{"formula": "Cl diffusion along the Σ3(111)[11̄0] symmetric tilt GB in fcc Ir", "xc": "r²SCAN", "remark": "this method missed its lab check", "relative energy of substitutional Cl, referenced to the most stable Cl state there [eV]": 0.63, "energy difference between the substitutional Cl–vacancy pair on Ir sites and the most stable state of Cl there [eV]": 0.00}